DFT results

rhombohedral yttrium oxide fluoride (R-3m), Se_O by r²SCAN => Se–O nearest-neighbour bond length for charge +6 1.71 Å, Se dopant offset from the lattice site at q = +6 2.26 Å, Se–O nearest-neighbour bond length for charge +4 1.85 Å, Se dopant offset from the lattice site at q = +4 1.95 Å, Se–O nearest-neighbour bond length for charge +2 1.85 Å, Se dopant offset from the lattice site at q = +2 0.40 Å